Calculated properties

DFT (r2SCAN) gives W at the Ir Σ3 (112)[1-10] symmetric tilt GB (fcc) (solute coverage of one atom per 0.72 nm²) (remark: this method missed its lab check) a solute binding energy at the most stable site relative to a substitutional site in bulk Ir, negative if bound of 0.10 eV.